DFT results

bare (010) surface of NiSi (space group Pnma, b < a and b < c), surface Si atom (bonded to 4 Ni and Si, and to Ta of the adsorbate; 0.1 Å above the adsorbate-free surface's top heavy atom) beside reacted TaF5 (split into F4Ta (on Si) and F (on Si)), coverage 0.89 per nm² / r²SCAN on r²SCAN+rVV10 geometries (remark: the thin slab distorts; the surface is metastable, as it has a lower form; other products may be lower) / Bader atomic charge q(Si) in the electronic ground state 0.12 e / atoms-in-molecules (AIM) charge on Si with the core vacancy present and its charge counted -0.70 e
a free-standing (100) film of 7 cation layers cut from rock salt (Fm-3m) MgO, 3×3 cell, bare, doped with 1 Ba for Mg per 79 Å² cell, dopants in the outermost cation layer / r²SCAN on r²SCAN+rVV10 geometries (remark: the same calculation in r2SCAN+rVV10 missed its lab check) / barium segregation energy from the film interior, negative if favorable -5.763 eV per Ba
clean (111) surface of iridium, band of the antisymmetric C-H stretch of CH3 bonded to N (2 modes per cell) at the reacting site before the step NMe2* + H* → HNMe2 (earlier: HNMe2 dissociates at a bond to H), 1.0 nm² cell / rev-vdW-DF2 (remark: not checked against measurements) / IR band intensity per simulation cell (electric field along the surface normal) 0.0 km/mol
amorphous indium zinc oxide with an atomic In:Zn ratio of 2:1, O atom (bonded to 3 In and 1 Zn; 3.09 Å from the defect) at an O vacancy (charge +2; the missing O was bonded to 3 In; nearest metals In at 2.4 Å, In at 2.5 Å, Zn at 2.8 Å, In at 3.2 Å and In at 3.4 Å) / r²SCAN (remark: such values missed their lab check; a learned potential made the glass) / electric quadrupole coupling constant C_Q of the O-17 nucleus -3.15 MHz / asymmetry ηQ of the quadrupole coupling tensor 0.31
reconstructed bare monoclinic ZrO₂(001), recoil ejection of O from the surface, kick along the outward normal to the O atom, which has 3 O-Zr bonds to the surface and lies 1.62 Å below the highest atom, 1.07 nm² cell at 0 K / r²SCAN molecular dynamics (remark: not checked against measurements) / estimated final outward KE of ejected O following a recoil of 12.44 eV 0.14 eV / estimated final outward KE of ejected O following a recoil of 13.71 eV 2.05 eV
the reaction Ru(acac)2(CO)2* → Ru(acac)2(CO)* + CO* on Ru(0001) precovered with 4.4 C2H5 per nm², 1.59 nm² cell, acac: acetylacetonate / optB88-vdW//rev-vdW-DF2 (remark: the same calculation in rev-vdW-DF2 missed its lab check on clean surfaces' barriers; the layer rearranges into a higher form than its reference, and a lower one may exist; the search may have missed a lower arrangement of the layer) / forward activation barrier from the adsorbed reactant 0.36 eV / difference in gas-referenced transition-state energy between the covered and clean surfaces (covered − clean) 1.36 eV
elementary step SiH₂CH₃* → SiHCH₃* + H* on the Si-terminated ZrSi₂(021) surface, axes c < a < b / optB88-vdW//rev-vdW-DF2 (remark: the same calculation in rev-vdW-DF2 missed its lab check) / forward activation barrier from the adsorbed reactant 0.57 eV
clean GaAs(110), reaction Ga(CH3)3(g) → Ga(CH3)2* + CH3* (dissociative adsorption; Ga(CH3)2 goes to the As atom and CH3 to the Ga atom) at two top atoms that face each other across a trough (bare Ga and bare As), 1.35 nm² cell / HSE06-D3(BJ)//r²SCAN+rVV10 (remark: not checked against measurements) / reaction energy ΔE, separated reactants → product -1.29 eV